intermetallic AcMg2In2 [I4/mmm] by r²SCAN => In 5p electron count per atom (filled states) 2.9, barycentre of the filled part of the In 5p band referenced to the Fermi energy -1.97 eV
URu2Zn20 [Fd-3m] by r²SCAN => m(U) 2.31 μB, m(Ru) -0.12 μB
intermetallic HfCoNiIn [F-43m] by r²SCAN => net magnetic moment μ 0.5 μB per atom
LaZnFeTiO6 [Pc] by r2SCAN+U => energy offset ΔE to the next same-spin valence band 0.22 eV
intermetallic LaRuZn4 [Cmmm] by r²SCAN => La 5d electron count per atom (filled states) 2.7, barycentre of the filled part of the La 5d band referenced to the Fermi energy -2.36 eV, La 4f electron count per atom (filled states) 0.3, barycentre of the filled part of the La 4f band referenced to the Fermi energy -1.26 eV, Ru 4d electron count per atom (filled states) 7.8, barycentre of the filled part of the Ru 4d band referenced to the Fermi energy -2.12 eV
C24H20AlCl4P [I-4] by r2SCAN+rVV10 => mean Bader basin volume V_Bader of Al 4.5 Å3, mean Bader basin volume V_Bader of C 11.7 Å3, mean Bader basin volume V_Bader of P 6.2 Å3, mean Bader basin volume V_Bader of H 6.3 Å3, mean Bader basin volume V_Bader of Cl 34.8 Å3
Ag3Br5 (silver bromide) [P-1] by r2SCAN+rVV10 => energy spacing of the two uppermost valence bands 0.37 eV
(NO2)IrF6 [Cmmm] by HSE06 => calculated energy band gap 2.1 eV
Er2CuGe6 (erbium copper germanide) [Amm2] by r²SCAN => R(450 nm) 60 %, R(550 nm) 63 %, R(633 nm) 64 %, R(650 nm) 64 %
Y2Sc2BiSb (yttrium scandium bismuth antimonide) [I4mm] by r2SCAN+rVV10 => Y 4d partial density of states at the Fermi level per eV per Y atom 1.10, Sc 3d partial density of states at the Fermi level per eV per Sc atom 1.02, Bi 6s partial density of states at the Fermi level per eV per Bi atom 0.005, Bi 6p partial density of states at the Fermi level per eV per Bi atom 0.059, Sb 5s partial density of states at the Fermi level per eV per Sb atom 0.006, Sb 5p partial density of states at the Fermi level per eV per Sb atom 0.058
intermetallic SrMgPt2Ga4 [Amm2] by r²SCAN => Sr 4d partial density of states at the Fermi level per eV per Sr atom 0.28, Pt 5d partial density of states at the Fermi level per eV per Pt atom 0.17, Ga 4s partial density of states at the Fermi level per eV per Ga atom 0.048, Ga 4p partial density of states at the Fermi level per eV per Ga atom 0.34
Y3GaO6 (yttrium gallium oxide) [Cmc2_1] by r²SCAN => electron DOS mass mde 0.49 m₀, effective density of states in the conduction band at room temperature 8.6e+18 cm^-3, gap to the next-higher conduction band 0.85 eV, hole eff. mass 2.2 m₀, DOS effective mass m*_DOS (holes) 4.7 m₀, hole effective density of states (Nv) at room temperature 2.5e+20 cm^-3